First-principles data

Within HISS+SOC, rhombohedral Sn in R3̄m, no. 166 is found to have a calculated band gap of 0.0 eV. When Sn (α (gray tin)) is measured, the band gap is 0.0 eV.
Zr3Fe2Cu in P4/mmm was studied in MACE-MPA-0 (machine-learned potential), where its lowest optical phonon at the zone centre (negative if imaginary) equals 54.12 cm⁻¹.